Simulation summary

transition-state theory on r²SCAN+rVV10 predicts that the reaction Hf(NMe2)4 → C8H23HfN4* + H* (by C-H scission; Hf(NMe2)4 = tetrakis(dimethylamido)hafnium) at a full inhibitor layer of isopropanol (bound by iPrOH → C3H7O* + ½ H2; 3.4 per nm²) on bare Cu(111) (1.48 nm² cell, gas at 10 Pa) (remark: not checked against measurements; assumes that the H is carried off; with estimated vibrations) has a log10 of net reaction events per site per second at 150 °C, disregarding competing reactions of -13.2, a log10 of net reaction events per site per second at 250 °C, disregarding competing reactions of -11.7 and a log10 of net reaction events per site per second at 350 °C, disregarding competing reactions of -10.7.
transition-state theory on rev-vdW-DF2//r²SCAN+rVV10 gives the reaction Mo(cht)(CO)3 → C10H7MoO3* + H* (by C-H scission; Mo(cht)(CO)3 = tricarbonyl(cycloheptatriene)molybdenum) at a full inhibitor layer of 3-hexyne (bound by hexyne → C6H9* + ½ H2; 3.4 per nm²), less one molecule per cell, on bare W(110) slab (1.48 nm² surface unit cell, gas-phase pressure of 10 Pa) (remark: not checked against measurements; from a constrained structure, not a true saddle; no path to this product was searched; other bonds change too; the top may be a constrained point on the way into the layer; with estimated vibrations) a log10 of net reaction events per site per second at 150 °C, disregarding competing reactions of -10.8, a log10 of net reaction events per site per second at 250 °C, disregarding competing reactions of -9.6 and a log10 of net reaction events per site per second at 350 °C, disregarding competing reactions of -8.7.
transition-state theory on r²SCAN+rVV10 gives the reaction MoCl5 → MoCl4* + Cl* at a full inhibitor layer of acetylacetone (enol) (bound by Hacac + OH* → C5H7O2* + H2O; 3.3 per nm²), less one molecule per cell, on a-HfO2 slab with 6.7 surface OH per nm² (1.19 nm² surface unit cell, gas-phase pressure of 10 Pa) (remark: not checked against measurements; from a constrained structure, not a true saddle; one patch of a glass that a learned potential made; other bonds change too; the inhibitors move aside, over an unknown barrier; the product can fall back, so it assumes a further step that takes 1 s; the top may be a constrained point on the way into the layer; with estimated vibrations) a log10 of net reaction events per site per second at 250 °C, disregarding competing reactions of 3.0 and a log10 of net reaction events per site per second at 400 °C, disregarding competing reactions of -0.5.
transition-state theory on r²SCAN+rVV10 predicts that the reaction [C5H14NSi]* + CoCp2 → C5H5* + [C5H14NSi]Co(C5H5)* (CoCp2 = bis(cyclopentadienyl)cobalt) at a full inhibitor layer of (dimethylamino)trimethylsilane (bound by SiMe3(NMe2) → SiC5H14N* + ½ H2; 1.9 per nm²) on bare Ru(0001) slab (1.57 nm² surface unit cell, gas-phase pressure of 10 Pa) (remark: not checked against measurements; from a constrained structure, not a true saddle; its electronic state is in doubt; the final products' energy is unknown; with estimated vibrations) has a log10 of net reaction events per site per second at 150 °C, disregarding competing reactions of -37.5, a log10 of net reaction events per site per second at 250 °C, disregarding competing reactions of -30.5 and a log10 of net reaction events per site per second at 350 °C, disregarding competing reactions of -25.7.
transition-state theory on rev-vdW-DF2//r²SCAN+rVV10 predicts that the reaction MoO2Cl2 → MoO2Cl* + Cl* at a full inhibitor layer of aniline (bound by aniline → C6H6N* + ½ H2; 3.9 per nm²) on distorted cubic TaN(100), bare (1.54 nm² surface unit cell, gas-phase pressure of 10 Pa) (remark: not checked against measurements; a surface atom is drawn up, over an unknown barrier; from a constrained structure, not a true saddle; its electronic state is in doubt; the adsorbed precursor is ionized, so this holds only at about one per cell; the ideal slab's distortion is peculiar to this cell; the product can fall back, so it assumes a further step that takes 1 s; the top may be a constrained point on the way into the layer; with estimated vibrations) has a log10 of net reaction events per site per second at 250 °C, disregarding competing reactions of -9.2, a log10 of net reaction events per site per second at 400 °C, disregarding competing reactions of -10.5 and a log10 of net reaction events per site per second at 550 °C, disregarding competing reactions of -11.3.
transition-state theory on rev-vdW-DF2//r²SCAN+rVV10 predicts that the reaction O-H* + HfCl4 → O-HfCl3* + HCl at a full inhibitor layer of aniline (bound by aniline + OH* → C6H6N* + H2O; 4.9 per nm²), less one molecule per cell, on wurtzite-phase ZnO(0001) hydroxylated to a coverage of 5.6 bridge-bonded OH per nm² (1.44 nm² surface unit cell, gas-phase pressure of 10 Pa) (remark: not checked against measurements; from a constrained structure, not a true saddle; other bonds change too; the polar slab has an unscreened field; the reference layer relaxed to a lower form; the true top may be higher; with estimated vibrations) has a log10 of net reaction events per site per second at 150 °C, disregarding competing reactions of -13.5, a log10 of net reaction events per site per second at 250 °C, disregarding competing reactions of -11.1 and a log10 of net reaction events per site per second at 350 °C, disregarding competing reactions of -9.5.
transition-state theory on rev-vdW-DF2//r²SCAN+rVV10 gives the reaction MoOCl4 → MoOCl3* + Cl* (opening one of the surface's Si-Si bonds) on 2×1-reconstructed Si(100) with both atoms of each dimer terminated by one H apiece (1.18 nm² surface unit cell, gas-phase pressure of 10 Pa) (remark: this method missed its lab check on sticking probabilities; a higher saddle may lie on the way; a spin crossing wasn't calculated; an electron probably moves on adsorption; an unconfirmed saddle; from a constrained structure, not a true saddle; its electronic state is in doubt; the path was followed in a higher electronic state) a log10 of net reaction events per site per second at 150 °C, disregarding competing reactions of -4.9, a log10 of net reaction events per site per second at 250 °C, disregarding competing reactions of -3.9, a log10 of net reaction events per site per second at 350 °C, disregarding competing reactions of -3.8 and a log10 of net reaction events per site per second at 450 °C, disregarding competing reactions of -4.8.
transition-state theory on r²SCAN+rVV10 gives the reaction InCp → In* + C5H5* (InCp = (cyclopentadienyl)indium) at a full inhibitor layer of aniline (bound by aniline → C6H6N* + ½ H2; 2.6 per nm²), less one molecule per cell, on bare Mo(110) slab (1.54 nm² surface unit cell, gas-phase pressure of 10 Pa) (remark: not checked against measurements; the product can fall back, so it assumes a further step that takes 1 s; with estimated vibrations) a log10 of net reaction events per site per second at 150 °C, disregarding competing reactions of 2.5, a log10 of net reaction events per site per second at 250 °C, disregarding competing reactions of 2.0 and a log10 of net reaction events per site per second at 350 °C, disregarding competing reactions of 1.7.
transition-state theory on r²SCAN+rVV10 gives the reaction Ru(tmm)(CO)3 → C7H5O3Ru* + H* (by C-H scission; Ru(tmm)(CO)3 = tricarbonyl(trimethylenemethane)ruthenium) at a full inhibitor layer of 3-hexyne (bound by hexyne → C6H9* + ½ H2; 3.0 per nm²), less one molecule per cell, on bare Pt(111) slab (1.67 nm² surface unit cell, gas-phase pressure of 10 Pa) (remark: not checked against measurements; assumes that the H is carried off; with estimated vibrations) a log10 of net reaction events per site per second at 150 °C, disregarding competing reactions of 1.0, a log10 of net reaction events per site per second at 250 °C, disregarding competing reactions of 0.5 and a log10 of net reaction events per site per second at 350 °C, disregarding competing reactions of 0.1.
transition-state theory on optB88-vdW//r²SCAN+rVV10 gives the reaction O-H* + Ru(EtCp)(dmpd) → O-Ru(EtCp)* + Hdmpd (Ru(EtCp)(dmpd) = (2,4-dimethylpentadienyl)(ethylcyclopentadienyl)ruthenium) on amorphous WO3 with 4.1 OH per nm² (a model of tungsten's native oxide) (1.46 nm² cell, gas at 10 Pa) (remark: r2SCAN+rVV10 missed its lab check on sticking probabilities; a lower path may exist; one patch of a glass that a learned potential made; the saddle may be that of another motion) a log10 of net reaction events per site per second at 150 °C, disregarding competing reactions of 4.1, a log10 of net reaction events per site per second at 250 °C, disregarding competing reactions of 4.1, a log10 of net reaction events per site per second at 350 °C, disregarding competing reactions of 4.1 and a log10 of net reaction events per site per second at 450 °C, disregarding competing reactions of 4.0.
transition-state theory on optB88-vdW//r²SCAN+rVV10 predicts that the reaction Ru(cymene)(C6H7)* + H2 → Ru(C6H7)(H2)* + cymene (with the co-reactant's H-H bond parted) on Cu2O(100) with 5.6 bridging OH per nm² (a model of copper's native oxide), carrying the product of Ru(cymene)(chd) → C16H21Ru* + H* (by C-H scission, and then H2O leaves to the gas, taking the surface's OH with it) (1.43 nm² surface unit cell, gas-phase pressure of 10 Pa) (remark: not checked against measurements; a lower path may exist; crowded by its periodic images; from a constrained structure, not a true saddle; the precursor's own reaction is doubtful; with estimated vibrations) has a log10 of net reaction events per site per second at 150 °C, disregarding competing reactions of -13.7, a log10 of net reaction events per site per second at 250 °C, disregarding competing reactions of -10.3, a log10 of net reaction events per site per second at 350 °C, disregarding competing reactions of -8.0 and a log10 of net reaction events per site per second at 450 °C, disregarding competing reactions of -6.3.
transition-state theory on r²SCAN+rVV10 predicts that the reaction Ru(tmm)(CO)3 → Ru(tmm)(CO)2* + CO* (Ru(tmm)(CO)3 = tricarbonyl(trimethylenemethane)ruthenium) on bare NiAl(110) (0.92 nm² cell, gas at 10 Pa) (remark: this method missed its lab check on sticking probabilities; a higher saddle may lie on the way; a lower path may exist; the adsorbed molecule has a nearly broken bond; the product can fall back, so it assumes a further step that takes 1 s; with estimated vibrations) has a log10 of net reaction events per site per second at 150 °C, disregarding competing reactions of 3.0, a log10 of net reaction events per site per second at 250 °C, disregarding competing reactions of 4.1, a log10 of net reaction events per site per second at 350 °C, disregarding competing reactions of 3.6 and a log10 of net reaction events per site per second at 450 °C, disregarding competing reactions of 1.5.
transition-state theory on r²SCAN+rVV10 predicts that the reaction MoCl5 → MoCl4* + Cl* at a full inhibitor layer of aniline (bound by aniline → aniline*; 1.3 per nm²) on bare Ir(111) slab (1.59 nm² surface unit cell, gas-phase pressure of 10 Pa) (remark: not checked against measurements; with estimated vibrations) has a log10 of net reaction events per site per second at 250 °C, disregarding competing reactions of 4.1, a log10 of net reaction events per site per second at 400 °C, disregarding competing reactions of 4.1 and a log10 of net reaction events per site per second at 550 °C, disregarding competing reactions of 4.0.
transition-state theory on optB88-vdW//r²SCAN+rVV10 predicts that the reaction [C2H3O2]* + HfCl4 → Cl* + [C2H3O2]HfCl3* at a full inhibitor layer of acetic acid (bound by AcOH + OH* → C2H3O2* + H2O; 4.5 per nm²), less one molecule per cell, on hydroxylated (-111) surface of monoclinic ZrO2, with 4.5 bridging OH groups per nm² (1.33 nm² surface unit cell, gas-phase pressure of 10 Pa) (remark: not checked against measurements; a higher saddle may lie on the way; an unconfirmed saddle; in the adsorbed product the ligand only bridges to the surface; the product can fall back, so it assumes a further step that takes 1 s; with estimated vibrations) has a log10 of net reaction events per site per second at 150 °C, disregarding competing reactions of 2.6, a log10 of net reaction events per site per second at 250 °C, disregarding competing reactions of 2.1 and a log10 of net reaction events per site per second at 350 °C, disregarding competing reactions of 1.8.
transition-state theory on optB88-vdW//r²SCAN+rVV10 predicts that the reaction C4H7O2* + H2 → nPrCOOH + H* at a full inhibitor layer of butanoic acid (bound by nPrCOOH + OH* → C4H7O2* + H2O; 3.4 per nm²) on a-SiO2 slab with 4.1 surface OH per nm² (1.45 nm² surface unit cell, gas-phase pressure of 10 Pa) (remark: r2SCAN+rVV10 missed its lab check on layers' densities and losses; a lower path may exist; one patch of a glass that a learned potential made; the loss may only thin the layer; the saddle covers only part of the step; the slab has a lower form) has a log10 of net reaction events per site per second at 150 °C, disregarding competing reactions of -16.1, a log10 of net reaction events per site per second at 250 °C, disregarding competing reactions of -12.6, a log10 of net reaction events per site per second at 350 °C, disregarding competing reactions of -10.3 and a log10 of net reaction events per site per second at 450 °C, disregarding competing reactions of -8.6.
transition-state theory on HSE06-D3(BJ)//r²SCAN+rVV10 predicts that the reaction MoO2Cl* + H2 → MoHOCl(OH)* on wurtzite CoO(0001) with 5.7 bridging OH per nm² (a model of cobalt's native oxide), carrying the product of MoO2Cl2 → MoO2Cl* + Cl* (1.40 nm² surface unit cell, gas-phase pressure of 10 Pa) (remark: not checked against measurements; other bonds change too; the product can fall back, so it assumes a further step that takes 1 s; with estimated vibrations) has a log10 of net reaction events per site per second at 150 °C, disregarding competing reactions of -21.0, a log10 of net reaction events per site per second at 250 °C, disregarding competing reactions of -16.6, a log10 of net reaction events per site per second at 350 °C, disregarding competing reactions of -15.3 and a log10 of net reaction events per site per second at 450 °C, disregarding competing reactions of -14.8.